Simulation summary

Q: What does HSE06@PBE give for CaZn3O4 (Amm2) ((010) plane strained biaxially by +1%)?
A: The theoretical energy gap is 2.8 eV.

As measured, BaBiO3 (C2/m) has a = 4.354 Å (perovskite, pseudo-cubic cell parameter of monoclinic crystal, powder x-ray diffraction, on the paper's own axes). As measured, BaBiO3 (orthorhombic) has a density of 7.88 g/cm³.
Q: What does r2SCAN give for monoclinic BaBiO3 (C2/m)?
A: The unit-cell parameter a is 10.64 Å, the unit cell dimension b is 6.150 Å, the length of lattice vector c is 6.207 Å, the D_calc is 7.903 g/cm³, the average nearest-neighbor distance is 2.259 Å and the angle between the a and c axes of the conventional cell is 125.3 deg.

Q: What does PBE give for HfTiVN3 (P-3m1) (P-3m1-ordered, unlike-pair fraction 33%) (remark: doubtful: it includes the strain energy of another functional's geometry)?
A: The relative energy vs. P3m1 ordering is -1.630 meV per atom.

Task: estimate the r2SCAN result for VTiCN (P4/mmm).
Answer: density of states N(E) averaged over approximately EF ± 0.2 eV 0.498 states/eV per atom and Fermi-surface average of vF 5.178 10⁵ m/s

Task: estimate the PBE result for Ga5P2As3 (I-4m2) (-1% uniaxial deformation along [100]).
Answer: mean atomic volume 22 Å^3/atom

Q: What does GFN1-xTB (tight binding) give for Ga5AlN6 (Cm) (-1.2% biaxial strain in the (001) plane)?
A: The mean atomic volume is 13 Å^3/atom.

Task: estimate the WC result for rocksalt YAs (Fm-3m) (in the unit cell of YP).
Answer: density of states N(E) averaged over approximately EF ± 0.2 eV 0.119 states/eV per atom

Task: estimate the PBE result for Ni2Cu3 (C2/m) (under biaxial strain of +1.5% in the (100) plane, other dimensions fixed).
Answer: E_strained − E_unstrained 6.504 meV per atom and average in-plane normal stress (+ tensile, − compressive) 5.452 GPa

Q: What does LDA give for HfTiCN (R3m)?
A: The density of states N(E) averaged over approximately EF ± 0.2 eV is 0.298 states/eV per atom and the Fermi-surface average of vF is 6.590 10⁵ m/s.

Q: What does PET-MAD-S 1.6 (machine-learned potential) give for GaAlSbBi (Pmm2)?
A: The wavenumber of the lowest-lying optical phonon at the Brillouin zone centre (negative if imaginary) is 50.84 1/cm.

Task: estimate the PBEsol result for In3Cu5O4 (C2).
Answer: unit-cell parameter a 5.879 Å, unit cell dimension b 7.457 Å, length of lattice vector c 8.675 Å, D_calc 6.381 g/cm³, average nearest-neighbor distance 1.940 Å and angle between the a and c axes of the conventional cell 96.42 deg

Task: estimate the PET-MAD-S 1.6 (machine-learned potential) result for Ta3WMo4N4 (P4mm) ((001) plane strained biaxially by +0.75%).
Answer: mean atomic volume 12 Å^3/atom

Task: estimate the PBE+D3(BJ) result for TaReS4 (P-6m2).
Answer: mean atomic volume 18 Å^3/atom

Q: What does r2SCAN give for Nb4InC3 (P6_3/mmc) (+1.6% uniaxial deformation along [0001])?
A: The density of states N(E) averaged over approximately EF ± 0.4 eV is 0.270 states/eV per atom, the E_strained − E_unstrained is 3.292 meV per atom and the σ (uniaxial, tension positive) is 4.828 GPa.

Q: What does PBEsol give for a nanosheet of HfZrN2Br2?
A: The EA is 4.4 eV.

Task: estimate the SevenNet-l3i5 (machine-learned potential) result for TiTa2Nb5C4 (P3m1).
Answer: incompressibility 201 GPa